Calculations on V3Nb2HfN6 in P3m1 (ε_[11-20] = +2%, uniaxial) with SevenNet-0 (machine-learned potential) yield an energy relative to the unstrained cell of -14.03 meV/atom and a uniaxial stress, positive in tension of 3.447 GPa.
With rigid-ion Morse (force field), we obtain for Sc2ZnO4 in Fd-3m (ε_biax = +1% in the (001) plane) an energy relative to the unstrained cell of 1.808 meV/atom and a mean in-plane stress, positive in tension of 2.421 GPa.
With LAK, we obtain for SnPS3 in P21/c (ε_biax = +1.5% in the (001) plane) (remark: doubtful: it includes the strain energy of another functional's geometry) an energy relative to the unstrained cell of -1.771 meV/atom.
Calculations on WO3 in Pm-3m (+2% uniaxial strain along [001]) with DFT-PBE yield an energy relative to the unstrained cell of 9.645 meV/atom and a uniaxial stress, positive in tension of 10.90 GPa.
With DFT-PBEsol, we obtain for AgCuSe in P4/nmm (+1.5% uniaxial strain along [110]) an energy relative to the unstrained cell of 0.275 meV/atom and a uniaxial stress, positive in tension of 0.350 GPa.
With WC, we obtain for zincblende Si0.5Ge0.5 in F-43m (ε_biax = +0.8% in the (110) plane) an energy relative to the unstrained cell of 1.552 meV/atom and a mean in-plane stress, positive in tension of 1.453 GPa.
Calculations on Pt3Fe in P4/mmm (ε_biax = +0.5% in the (001) plane) with SevenNet-l3i5 (machine-learned potential) yield an energy relative to the unstrained cell of 0.772 meV/atom and a mean in-plane stress, positive in tension of 1.634 GPa.
Calculations on Al2YLaO6 in Imm2 (ε = -4.5% along [001], all other strain components zero) with DFT-PBEsol (remark: doubtful) yield an energy relative to the unstrained cell of 29.81 meV/atom.
With DFT-PBEsol, we obtain for CsHSO4 in P21/c (ε_[100] = -0.8%, uniaxial) an energy relative to the unstrained cell of 0.095 meV/atom and a uniaxial stress, positive in tension of -0.161 GPa.
With PET-OMAD-S (machine-learned potential), we obtain for Al7As4Sb3 in R3m (ε_biax = +0.5% in the (0001) plane) an energy relative to the unstrained cell of 0.446 meV/atom and a mean in-plane stress, positive in tension of 0.576 GPa.
With PET-MAD-S 1.6 (machine-learned potential), we obtain for ordered Na0.8Li0.2F in I4/mmm (ε_biax = +2% in the (001) plane) an energy relative to the unstrained cell of 3.514 meV/atom and a mean in-plane stress, positive in tension of 2.315 GPa.
With MACE-MPA-0 (machine-learned potential), we obtain for Al2Ni7Ge2 in P-6m2 (ε_biax = -2.25% in the (0001) plane) an energy relative to the unstrained cell of 16.09 meV/atom and a mean in-plane stress, positive in tension of -9.542 GPa.
Calculations on a 2D slab of TlI (biaxially strained in plane by +1.5%) with r2SCAN+rVV10 yield an energy relative to the unstrained cell of 2.384 meV/atom and a mean in-plane stress, positive in tension of 0.429 N/m.
With SevenNet-0 (machine-learned potential), we obtain for InAg2N2I in I-4m2 (ε_biax = +1.5% in the (001) plane) an energy relative to the unstrained cell of 3.064 meV/atom and a mean in-plane stress, positive in tension of 1.763 GPa.
Calculations on ordered Ga0.5Al0.5As in Cm (ε_biax = -0.8% in the (100) plane) with PET-MAD-S 1.6 (machine-learned potential) yield an energy relative to the unstrained cell of 1.443 meV/atom and a mean in-plane stress, positive in tension of -1.292 GPa.
Calculations on CoNiGe2 in Pmn21 (+4.5% shear strain between [001] and [010]) with PET-OMAD-S (machine-learned potential) yield an energy relative to the unstrained cell of 8.627 meV/atom and a shear stress of 4.806 GPa.
Calculations on Mo2W in Fmmm ([100], [001] shear strain component = +2.4%) with PET-OMat-S (machine-learned potential) yield an energy relative to the unstrained cell of 3.082 meV/atom and a shear stress of 2.592 GPa.
With DFT-PBEsol, we obtain for SrHfCO in R3m (-2.4% biaxial strain in the (0001) plane) an energy relative to the unstrained cell of 17.14 meV/atom and a mean in-plane stress, positive in tension of -8.073 GPa.
With non-SCC DFTB (tight binding), we obtain for beta-quartz SiO2 (ε_biax = +1.5% in the (10-10) plane) an energy relative to the unstrained cell of 3.935 meV/atom and a mean in-plane stress, positive in tension of 3.226 GPa.
Calculations on AlIn2Cu3O6 in C2/m (ε = +4.5% along [001], all other strain components zero) with PBEsol+D3 yield an energy relative to the unstrained cell of 19.25 meV/atom and a uniaxial stress, positive in tension of 10.79 GPa.
Calculations on YLaTe6 in Amm2 (+1% equibiaxial strain in (001), other strain components zero) with PBE+D3(BJ) yield an energy relative to the unstrained cell of 2.962 meV/atom and a mean in-plane stress, positive in tension of 1.485 GPa.
With PET-OMAD-S (machine-learned potential), we obtain for ordered BaZr0.5Ti0.5O3 in P4/mmm (-1.5% equibiaxial strain in (110), other strain components zero) an energy relative to the unstrained cell of 7.793 meV/atom and a mean in-plane stress, positive in tension of -6.396 GPa.
With DFT-PBEsol, we obtain for Ir5B4 in P63/mmc (+3% biaxial strain in the (0001) plane) (remark: doubtful) an energy relative to the unstrained cell of 18.41 meV/atom.
Calculations on a 2D slab of WTaTe4 (biaxially strained in plane by -1.5%) with PET-OMat-S (machine-learned potential) yield an energy relative to the unstrained cell of 4.368 meV/atom and a mean in-plane stress, positive in tension of -1.317 N/m.